crystal & system & method & remark & result \\
\hline
H-covered AlN(0001̄) surface & reaction Ga(C2H5)3(g) + H* → Ga(C2H5)2* + C2H6(g) (exchange with a surface group; the molecule's C atom bonds to the surface group's H atom, and the rest of the molecule stays on the surface) at a surface N atom, H coverage of 3/4 monolayer, surface supercell of 1.00 nm² & RPBE//r²SCAN+rVV10 & not checked against measurements & pre-reaction adsorption energy, negative when bound -0.05 eV; reaction energy from separated reactants to separated products -0.28 eV; reaction energy excluding product desorption (separated reactants to adsorbed products) -0.11 eV; desorption energy of the gaseous product -0.17 eV \\
a-InGaZnO₄ with 6.9 OH/nm² & reaction O-AlMe(OiPr)* + H2O → O-Al(OH)(OiPr)* + CH4 (co-reactant's ligand exchange; following O-H* + AlMe2(OiPr) → O-AlMe(OiPr)* + CH4; the grafted Al is bonded to two O of the surface), surface cell area 1.16 nm² & r²SCAN+rVV10 & not checked against measurements; one patch of a glass that a learned potential made & pre-reaction adsorption energy, negative when bound -0.93 eV; reaction energy from separated reactants to separated products -1.45 eV; reaction energy excluding product desorption (separated reactants to adsorbed products) -1.63 eV; desorption energy of the gaseous product 0.18 eV \\
α-cristobalite SiO2(101) with 4.9 single silanols per nm² & etch step (*CH2)(*O)2SiF + HF(g) → (*CH2)(*O)SiF2 + *OH (HF breaking the Si-O back bond; CH2 in place of one of the site's O neighbours), 1.63 nm² cell & HSE06-D3(BJ)//r²SCAN+rVV10 & not checked against measurements & initial-state adsorption energy Ead (negative for binding) -0.69 eV; reaction energy ΔEr (product relative to isolated reactants) 0.24 eV; reaction energy ΔE at the best site identified (product minus isolated reactants) -0.29 eV \\
Si(111), with one H on each top Si atom & etch step (*Si)3Si(NH2) + HF(g) → (*Si)2SiF(NH2) + *SiH (HF breaking the Si-Si back bond), 1.15 nm² cell & rev-vdW-DF2//r²SCAN+rVV10 & not checked against measurements & initial-state adsorption energy Ead (negative for binding) -0.52 eV; reaction energy ΔEr (product relative to isolated reactants) -0.31 eV \\
clean Ir(111) & reaction Ni(CO)4 → Ni(CO)3* + CO* (dissociative adsorption), surface cell area 1.02 nm² & RPBE//r²SCAN+rVV10 & not checked against measurements & pre-reaction adsorption energy, negative when bound -1.85 eV; ΔE_rxn from the separated reactants to the product -2.36 eV \\
hydroxylated monoclinic ZrO₂(001) with 7.5 bridging OH/nm² & reaction O-H* + AlMe2(OiPr) → O-AlMe(OiPr)* + CH4 (first ligand exchange), surface cell area 1.07 nm² & ωB97M-V//r²SCAN+rVV10 & not checked against measurements & pre-reaction adsorption energy, negative when bound -2.80 eV; reaction energy from separated reactants to separated products -2.69 eV; best-site reaction energy including product desorption, from separated reactants to separated products (best of the sites found) -4.28 eV; reaction energy excluding product desorption (separated reactants to adsorbed products) -2.89 eV; desorption energy of the gaseous product 0.19 eV \\
F/NH-terminated β-Si₃N₄(0001) (6.0 F/nm², 6.0 NH/nm²) & etch step (*N)2(*NH)SiF + HCl(g) → (*N)2SiClF···*NH2 (HCl adding across the Si-N back bond (to *NH)), 1.50 nm² supercell & rev-vdW-DF2//r²SCAN+rVV10 & not checked against measurements & initial-state adsorption energy Ead (negative for binding) -0.23 eV; reaction energy ΔEr (product relative to isolated reactants) 0.76 eV \\
fluorinated m-HfO₂(1̄11) with 18.3 F/nm² & ligand transfer F* + SOCl2 → Cl* + SOFCl, which hands Cl to a top Hf atom (originally bonded to 5 F and 3 O), surface unit cell of 1.31 nm² & rev-vdW-DF2//r²SCAN+rVV10 & not checked against measurements; the starting site has a lower form; the surface is metastable, as it has a lower form & binding energy of the reactant on the surface before reaction (negative if bound) -0.48 eV \\
otherwise H-saturated Si(001)(2×1) & reaction PH3(g) → PH2* + H* (dissociative adsorption) at the two atoms of one dimer (bare Ge and bare Ge), surface cell area 2.36 nm² & ωB97M-V//r²SCAN+rVV10 with a CCSD(T) cluster correction & not checked against measurements & pre-reaction adsorption energy, negative when bound -0.96 eV; ΔE_rxn from the separated reactants to the product -1.90 eV \\
GaAs(110) surface with every top-layer Ga capped by one OH and every top-layer As capped by one H & reaction O-H* + SiMe3(NMe2) → O-SiMe3* + HNMe2 (first ligand exchange), surface cell area 1.35 nm² & r²SCAN+rVV10 & not checked against measurements & pre-reaction adsorption energy, negative when bound -0.75 eV; reaction energy from separated reactants to separated products -0.99 eV; reaction energy excluding product desorption (separated reactants to adsorbed products) -1.43 eV; desorption energy of the gaseous product 0.44 eV \\
hydroxylated α-Al2O3(0001), with 15.3 bridging OH per nm² & reaction O-H* + TiCl4 → O-TiCl3* + HCl (first ligand exchange), 1.37 nm² cell & RPBE//r²SCAN+rVV10 & not checked against measurements & pre-reaction adsorption energy, negative when bound 0.35 eV; reaction energy from separated reactants to separated products 0.45 eV; best-site reaction energy including product desorption, from separated reactants to separated products (best of the sites found) -0.14 eV; reaction energy excluding product desorption (separated reactants to adsorbed products) 0.35 eV; desorption energy of the gaseous product 0.10 eV \\
α-AlF3(01-12) at its sixfold site & ligand transfer F* + SiCl4 → Cl* + SiFCl3, which hands Cl to a top Al atom (originally bonded to 6 F; already with 1 Cl in place of as many F), 1.92 nm² cell & HSE06-D3(BJ)//r²SCAN+rVV10 & not checked against measurements & binding energy of the reactant on the surface before reaction (negative if bound) -0.61 eV; E(adsorbed products) − E(separated reactants) 0.40 eV; energy of the separated products relative to the separated reactants, in the most stable surface configuration found 0.37 eV \\
hydroxylated anatase TiO2(001), with 4.7 terminal OH per nm² & reaction O-H* + TiCl4 → O-TiCl3* + HCl (first ligand exchange), 1.28 nm² cell & RPBE//r²SCAN+rVV10 & not checked against measurements; a more strongly bound state lies off this path & pre-reaction adsorption energy, negative when bound 0.21 eV \\
clean GaN(101̄0) with one Al atom substituted at the nearest same-type surface site not bonded to the reaction site & reaction NH3(g) → NH2* + H* (dissociative adsorption; NH2 goes to the Ga atom and H to the N atom) at two bonded surface atoms (bare Ga and bare N), surface cell area 1.32 nm² & rev-vdW-DF2//r²SCAN+rVV10 & not checked against measurements; the adsorbed state is at another site & pre-reaction adsorption energy, negative when bound -1.88 eV \\
SiC (4H polytype, (0001) surface, one OH on every top Si) & etch step (*C)3Si(OH) + HCl(g) → (*C)3SiCl + H2O(g) (HCl replacing OH), 0.98 nm² supercell & RPBE//r²SCAN+rVV10 & not checked against measurements; on the hexagonally stacked one of this polytype's two terraces & initial-state adsorption energy Ead (negative for binding) 0.01 eV; reaction energy from separated reactants to separated products 0.51 eV; final-state energy relative to the separated reactants (products still adsorbed) 0.41 eV; desorption energy of the gas-phase product 0.09 eV \\
clean Co(0001) & reaction MoO2Cl2 → MoOCl2* + O* (dissociative adsorption), surface cell area 0.84 nm² & rev-vdW-DF2//r²SCAN+rVV10 & not checked against measurements & pre-reaction adsorption energy, negative when bound -2.13 eV; ΔE_rxn from the separated reactants to the product, at the most favourable site found -1.91 eV \\
H-Ge(110) surface with each top Ge atom singly terminated & etch step (*Ge)(*GeH)2GeH + HBr(g) → (*Ge)(*GeH)2GeBr + H2(g) (HBr replacing H), 1.36 nm² supercell & HSE06-D3(BJ)//r²SCAN+rVV10 with a CCSD(T) cluster correction & not checked against measurements & initial-state adsorption energy Ead (negative for binding) -0.16 eV; reaction energy from separated reactants to separated products -0.86 eV; final-state energy relative to the separated reactants (products still adsorbed) -0.27 eV \\
(110)-oriented ZnF₂ surface & ligand transfer F* + Hhfac → hfac* + HF, which hands hfac to a top Zn atom (originally bonded to 5 F), surface unit cell of 1.65 nm² & ωB97M-V//r²SCAN+rVV10 & not checked against measurements & binding energy of the reactant on the surface before reaction (negative if bound) -1.34 eV; energy of the separated products relative to the separated reactants, in the most stable surface configuration found -0.58 eV \\
fluorinated wurtzite ZnO(10-10), with 11.9 F per nm² & ligand transfer F* + SOCl2 → Cl* + SOFCl, which hands Cl to a top Zn atom (originally bonded to 4 F and 1 O), 1.34 nm² cell & HSE06-D3(BJ)//r²SCAN+rVV10 & not checked against measurements; the surface is metastable, as it has a lower form & binding energy of the reactant on the surface before reaction (negative if bound) -0.49 eV; E(adsorbed products) − E(separated reactants) -0.23 eV; energy of the separated products relative to the separated reactants, in the most stable surface configuration found -0.72 eV \\
clean Si0.75Ge0.25(001)-2×1 & reaction GeH4(g) → GeH3* + H* (dissociative adsorption) at the two atoms of one dimer (bare Si and bare Si), 2.41 nm² cell & r²SCAN+rVV10 & not checked against measurements; one random arrangement of the alloy & pre-reaction adsorption energy, negative when bound -0.57 eV; ΔE_rxn from the separated reactants to the product -2.36 eV \\